First-principles data

crystal; system; theory; average N–Ga bond length (3 bonds of the defect N, 64-site supercell, single k-point) [Å]
GaP (gallium monophosphide); missing Ga atom complexed with P-site N, charge -3, C3v symmetry; PBEsol at r2SCAN's lattice; 1.914